Calculated properties

crystal & symmetry & system & functional & remark & result \\
\hline
zinc-blende ZnSe & F-43m & Ge on Zn's site, charge +2, no free-carrier scattering, 1e20 defects/cm³ & HSE06 (partly with r2SCAN force constants) + T-matrix and Boltzmann transport & the same calculation in r2SCAN missed its lab check on dopants that give free carriers; the defect's scattering is probably a little low; the change in the bonds probably reaches beyond the atoms calculated & mean defect scattering rate of 0.5 THz phonons 0.022 ns⁻¹; mean defect scattering rate of 1 THz phonons 0.45 ns⁻¹; mean defect scattering rate of 1.5 THz phonons 7.6 ns⁻¹; mean defect scattering rate of 2 THz phonons 64 ns⁻¹; mean defect scattering rate of 3 THz phonons 39 ns⁻¹ \\
hydroxyl-covered monoclinic ZrO$_2$(001) with 7.5 bridged OH groups per nm² & - & band of the Si-O stretch of O bonded to Si and two Zr (mixed with the skeletal bend at Si bonded to three C and O; one mode per cell) at the reacting site after the step O-H* + SiMe3(NMe2) → O-SiMe3* + HNMe2, in-plane cell area of 1.1 nm² & r2SCAN+rVV10 & not checked against measurements; the product may have lower forms & IR intensity per cell with the field normal to the surface 200 km/mol \\
amorphous 3:2:1 indium-gallium-zinc oxide & - & H atom (neighbours Zn at 1.63 Å (which has 3 O), Ga at 1.78 Å (4 O); nearest O at 2.48 and 2.54 Å; H at 1.60 Å) at an O vacancy holding two H (charge +2; as one H on metal and a hydroxyl; the missing O was bonded to 1 In, 1 Ga and 1 Zn; nearest metals Zn at 1.9 Å, Ga at 1.9 Å, In at 2.3 Å, Ga at 3.3 Å and In at 3.7 Å) & HSE06 on r2SCAN geometries & such values missed their lab check, which had only other elements; a learned potential made the glass & electric quadrupole coupling constant C_Q of the ²H nucleus 0.080 MHz; EFG asymmetry parameter η 0.27 \\
α-quartz SiO$_2$ & - & Zr replacing Si next to P replacing Si, charge 0, spin 1/2, about C1 symmetry, nucleus: Si with 4 O at 1.61 to 1.63 Å, 3.02 Å from the atom with the most spin & HSE06 & this charge is never the stable one; the isotropic part lacks core polarization & smallest-magnitude principal value of the ²⁹Si hyperfine tensor -26.2 MHz; middle principal silicon-29 HFC value by magnitude -26.5 MHz; largest-magnitude principal component of A(²⁹Si) -35.0 MHz \\
hydroxylated hexagonal La2O3(0001), with 10.0 OH per nm² & - & surface O atom (bonded to H and 3 La, and to Zr of the adsorbate; donating an H bond to O; 0.1 Å below the adsorbate-free surface's top heavy atom) beside the adsorbed product of the step O-Zr(NMe2)3* + H2O → O-Zr(NMe2)2(OH)* + HNMe2 (earlier: Zr(NMe2)4 binds at O-H and loses NMe2 as HNMe2), coverage 0.83 per nm² & r2SCAN on r2SCAN+rVV10 geometries & one of several forms of this termination; the surface is metastable, as it has a lower form; the product may have lower forms & Bader effective charge of oxygen in the ground state -1.38 e \\
gaseous SnCl3(NHMe) & - & name: trichloro(methylamido)tin & binary-encounter-Bethe (BEB) theory on G0W0 levels//ωB97X-D3(BJ) & not checked against measurements & electron-impact ionisation rate coefficient for Maxwellian electrons at kT = 2 eV 3.3e-16 m³/s; electron-impact ionisation rate coefficient for Maxwellian electrons at kT = 3 eV 3.3e-15 m³/s; electron-impact ionisation rate coefficient for Maxwellian electrons at kT = 5 eV 2.4e-14 m³/s; electron-impact ionisation rate coefficient for Maxwellian electrons at kT = 10 eV 1.3e-13 m³/s \\
luzonite Ga3AlAs4 & P-43m & Bi on As's site, an ordered alloy, in the growth that favours it most, with chemical potentials relative to the elements of 0 eV for Bi and -0.85 eV for As & r2SCAN with HSE06 band edges & not checked against measurements & defect formation energy ΔH$_D$,q (q = 0, E$_F$ = E$_V$) 0.58 eV; E$_{form}$ (E$_F$ at midgap) 0.58 eV \\
cubic diamond (C) & - & substitutional vanadium, M$_{tot}$ = 0 μ_B at q = +1, M$_{tot}$ = 1 μ_B at q = 0 & HISS & such values missed their lab check & relaxation energy in charge state +1, from the equilibrium geometry of charge state 0 0.29 eV; electron–phonon coupling strength (Huang–Rhys factor) in charge state +1, from the geometry of charge state 0 6.5; effective phonon energy ħΩ in charge state +1, along the +1/0 configuration coordinate 44 meV; relaxation energy in charge state 0, from the equilibrium geometry of charge state +1 0.83 eV; electron–phonon coupling strength (Huang–Rhys factor) in charge state 0, from the geometry of charge state +1 24; effective phonon energy ħΩ in charge state 0, along the +1/0 configuration coordinate 34 meV \\
splitting of Al(C$_2$H$_5$)* into Al* and C$_2$H$_5$* on the Al-terminated (10$\bar{1}$1) facet of Ni$_2$Al$_3$ & - & - & rev-vdW-DF2 & this method puts whole depositions too far uphill & ΔE of reaction with adsorbates at infinite separation -0.30 eV \\
surface step MoI$_2$* + H* ⟶ MoI* + HI* on Mo$_5$Si$_3$(110) terminated by Si & - & - & optB88-vdW//rev-vdW-DF2 & this method puts whole depositions too far uphill & ΔE of reaction with adsorbates at infinite separation 2.60 eV \\
atomic N adsorbed on bare TaC(100) & - & coverage 0.78 per nm² & r2SCAN+rVV10 & - & adsorbate net charge from Bader analysis -1.36 e; change in work function on adsorption (ΔΦ) 0.20 eV; absolute value of the Hirshfeld magnetic moment on the adsorbate 0.00 μ_B \\
clean Rh(111) & - & band of the symmetric N-C stretch of CH3 bonded to N (one mode per cell) at the reacting site before the step NMe2* + H* → HNMe2 (earlier: HNMe2 dissociates at a bond to H), in-plane cell area of 1.0 nm² & rev-vdW-DF2 & such values missed their lab check in r2SCAN+rVV10 & harmonic wavenumber 896 cm^-1 \\